Simulation summary

Within CCSD(T)//ωB97X-D3(BJ), the gas-phase dissociative electron attachment e⁻ + PtO → Pt + O⁻ (remark: not checked against measurements; some of this molecule's thresholds have a large triples correction; includes a large, rough spin-orbit shift; a ground state's spin is unsure) is found to have a thermochemical threshold at 0 K of 2.64 eV.
Within rev-vdW-DF2, the reaction AlH(acac)* → Al(acac)* + H* on Co(0001) (acac: acetylacetonate) (remark: this method missed its lab check) is found to have a forward activation barrier from the adsorbed reactant of 0.04 eV.